| Compound | Symmetry | Case | Method | Remark | Result |
|---|---|---|---|---|---|
| manganese dioxide | - | (001)-oriented slab, about 10 Å thick | HSEsol | not the ground state | net spin moment 1.00 Bohr magnetons per atom |
| Mg3Y3Au2Ga (10-10) surface | P-62m, #189 | 19.7 Å film | DFT (PBEsol) | - | surface energy per unit area 1.35 J/m² |
| LaHg2 | - | (11-20)-oriented slab, about 8 Å thick, with Ga for the outermost Hg | DFT (r2SCAN) | - | electronic DOS in a window of about ±0.2 eV centered on the Fermi energy 0.731 states/eV per atom |
| HfPt4S4Se6 | Cm | sheet, 1 layer | optB88-vdW | - | computed smallest valence-to-conduction band gap at the same k-point 0.858 eV |
| CaRu2Ga3 | Cmcm, #63 | - | DFT (r2SCAN) | - | electronic DOS in a window of about ±0.4 eV centered on the Fermi energy 0.541 states/eV per atom |
| tantalum dioxyfluoride | Imma, #74 | Hf substituting for Ta (HfTa), 1 in 8 | DFT (r2SCAN) | doubtful | substitution energy E_sub 0.99 eV |
| corundum-type indium oxide | - | Sr substituting for In (SrIn), 1 in 16 | DFT (r2SCAN) | - | unit-cell parameter a 5.547 angstrom; unit-cell parameter c 14.64 angstrom; ⟨d⟩ from the doped site to its 6 NNs 2.443 angstrom; change in average atomic volume 1.990 % |
| PtIn6 | P4/mmm, #123 | neutral In-site vacancy (VIn) (site 1 of 3), 28-atom cell | r²SCAN+SOC | - | electronic DOS in a window of about ±0.4 eV centered on the Fermi energy 0.441 states/eV per atom |
| Zn4AuP7 | P1, #1 | middle pair | DFT (r2SCAN) | - | computed occupied-unoccupied gap 0.102 eV |
| Ag6InSn | P-6m2 | Bi substituting for Sn, 1 in 6 | DFT (r2SCAN) | - | substitution energy E_sub 0.35 eV |
| Zr2N | I41/amd, #141 | - | r²SCAN+rVV10 | - | computed band gap E_g 0.00 eV |
| In2Ga2S3Se | - | freestanding sheet | DFT (PBEsol) | doubtful | valence band maximum below the vacuum level 6.27 eV |